Computed values

Na₂AgF₄ in P2₁/c by GW (G₀W₀@r²SCAN) -> calculated electronic band gap 4.5 eV
Sr₃GeN in Pm3̄m by r²SCAN+rVV10 -> color coordinate L* 51, CIE 1976 a* coordinate -3, CIE 1976 b* coordinate -13, chroma in the CIE L*a*b* colour space 13
BaTaRuAs₂ in I4̄m2 by r²SCAN -> atomic volume 22 Å³/atom
MgZr2TiN in P4/mmm by r²SCAN -> calculated electronic band gap 0.0 eV
TiICl3 in P21/m by r²SCAN+rVV10 -> m*h,b 0.45 mₑ, m* of holes at 16° from the a-axis 11 mₑ
Pt₈Ga₂As in P4/mmm by r²SCAN -> Bader volume averaged over Pt sites 17.1 Å3, Bader volume averaged over Ga sites 10.3 Å3, Bader volume averaged over As sites 13.0 Å3
MnNi2Ir in P4/mmm by r²SCAN -> calculated Eg (with SOC) 0.00 eV
YbZr₄S₈ in R3̄m by r²SCAN -> N(EF) including spin-orbit coupling 0.44 per eV per atom
PtRhTe₄ in P2/m by r²SCAN+rVV10 -> real relative permittivity (n² − k²) at 633 nm -0.12, ε″(633 nm) 25
Na₂Ba₂UO₂S₄ in P1̄ by r²SCAN -> shear modulus μ 22.2 GPa, Young's modulus (Y) 56.9 GPa, ν 0.28, ρ 4.63 g/cc, bulk modulus (K) 42.3 GPa, universal anisotropic index 0.94
Mg2In6Sn in P-1 by r²SCAN -> ρ × λ (worst axis) 15.4 ×10⁻¹⁶ Ω m²
C₁₅H₁₂N₂O₄S in P1̄ by r²SCAN+rVV10 -> Bader volume averaged over C sites 9.0 Å3, Bader volume averaged over H sites 5.7 Å3, Bader volume averaged over O sites 14.2 Å3, Bader volume averaged over N sites 17.2 Å3, Bader volume averaged over S sites 24.5 Å3